DFT results

r²SCAN run on V₃Mo₂ intermetallic (R3̄m), (112̄0)-oriented surface, t_film = 4.2 Å finished: N(E) within ~0.2 eV of E_F = 1.528 states/eV per atom
r²SCAN+rVV10 run on Rh3Sn4 (R-3m), (11-20) surface, 10.2 Å film finished: N(E) within ~0.2 eV of E_F = 0.541 states/eV per atom
HSE06 run on Zr₅C₄N (Immm), (010)-oriented surface, t_film = 7.0 Å finished: N(E) within ~0.2 eV of E_F = 0.164 states/eV per atom
r²SCAN+SOC run on Ag₂CuInSe₄ (silver copper indium selenide) (I4̄2m) finished: N(E) within ~0.2 eV of E_F = 0.525 states/eV per atom
r²SCAN+SOC run on Te (Pm3̄m), (001)-oriented surface, t_film = 9.7 Å (remark: doubtful) finished: N(E) within ~0.2 eV of E_F = 0.609 states/eV per atom
HISS+SOC run on LaAu₂GaSn intermetallic (P4/nmm), (100)-oriented surface, t_film = 9.1 Å finished: N(E) within ~0.2 eV of E_F = 0.447 states/eV per atom
LDA run on LiTiTe2 (P-3m1) finished: N(E) within ~0.2 eV of E_F = 0.667 states/eV per atom, average Fermi velocity = 2.428 10⁵ m/s, DOS spin polarization near E_F = 20.91 %, maximum local spin moment = 0.491 μB
HSE06 run on Fe₂CoPdNi₂ intermetallic, (100) thin film, film thickness ~11 Å, plane indexed on the ordered lattice, Mn replacing the outermost Ni atoms finished: N(E) within ~0.2 eV of E_F = 0.287 states/eV per atom, DOS spin polarization near E_F = -17.56 %, maximum local spin moment = 4.247 μB